Simulation summary

| formula | space group | case | theory | remark | result |
|---|---|---|---|---|---|
| molybdenum nickel arsenide MoNi9As2 | P4/mmm, tetragonal | - | r2SCAN | - | density of states N(E) averaged over approximately EF ± 0.4 eV 0.990 states/eV per atom |
| WC-type NbN | P-6m2, hexagonal | at 1.5 GPa | RPA@r2SCAN | - | relative enthalpy ΔH vs. the P63/mmc polymorph -213.4 meV/atom |
| cobalt vanadium silicide Co2VSi2 | I4/mmm, tetragonal | - | LDA | - | elastic constant C33 377.3 GPa; elastic constant C44 64.88 GPa; Poisson's ratio νH in the Hill approximation 0.325; longitudinal sound velocity vl (polycrystalline) 7.156 km s⁻¹; shear sound speed (polycrystalline) 3.641 km s⁻¹; θD^el 534.7 K |
| palladium indium tin antimonide Pd4InSn2Sb | I4/mmm, tetragonal | - | WC | doubtful | density of states N(E) averaged over approximately EF ± 0.2 eV 0.564 states/eV per atom |